Calculated properties

With r²SCAN, we obtain for In3La7O2 (space group Cmmm) a shear modulus of 23 GPa and a Young's modulus E of 62 GPa. With r²SCAN, we obtain for Y11ThTa3TcO28 (space group P2) a shear modulus of 88 GPa and a Young's modulus E of 222 GPa. Calculations on BiNiO3 (space group R3) with r2SCAN+U yield a shear modulus of 60 GPa and a Young's modulus E of 158 GPa. Calculations on Hf5BSb3 (space group P6_3/mcm) with r²SCAN yield a shear modulus of 80 GPa and a Young's modulus E of 199 GPa. Calculations on Ti16Sr15N32 (space group P4mm) with GGA-PBEsol yield a shear modulus of 47 GPa and a Young's modulus E of 125 GPa. With r²SCAN, we obtain for Os10Ta3Zr2Sc5 (space group R3m) a shear modulus of 120 GPa and a Young's modulus E of 306 GPa. With LDA, we obtain for Sb7Te (space group P3m1) a shear modulus of 18 GPa and a Young's modulus E of 45 GPa. With r²SCAN, we obtain for Pd4B (space group P6_3/mmc) a shear modulus of 42 GPa and a Young's modulus E of 118 GPa. Calculations on Ti2VO5 (space group C2/c) with r2SCAN+U yield a shear modulus of 86 GPa and a Young's modulus E of 223 GPa. Calculations on Zr4HfSc7Ba4AsS23 (space group P1) with r2SCAN+rVV10 yield a shear modulus of 27 GPa and a Young's modulus E of 68 GPa. Calculations on PbZrO3 (space group Pbam) with r²SCAN yield a shear modulus of 69 GPa and a Young's modulus E of 176 GPa. Calculations on Nb6AgTe (space group Cmcm) with r²SCAN yield a shear modulus of 25 GPa and a Young's modulus E of 71 GPa. With r2SCAN+rVV10, we obtain for LiNb2S4 (space group R-3m) a shear modulus of 33 GPa and a Young's modulus E of 84 GPa. Calculations on Pt3AgSn4 (space group P-3m1) with r²SCAN yield a shear modulus of 32 GPa and a Young's modulus E of 88 GPa. Calculations on CdKF3 (space group Pnma) with r2SCAN+rVV10 yield a shear modulus of 21 GPa and a Young's modulus E of 56 GPa. With r²SCAN, we obtain for InBiLi4O6 (space group P2/c) a shear modulus of 58 GPa and a Young's modulus E of 145 GPa.